formula, space group, functional, theoretical band gap by ACBN0 [eV]
Y2(CN2)NBr, No. 65, PBEsol with ACBN0's U's, 2.48